Simulation summary

LT-TiPtGe(110) (10.4 Å film) was studied in DFT-LDA, where its VBM depth below vacuum equals 4.54 eV.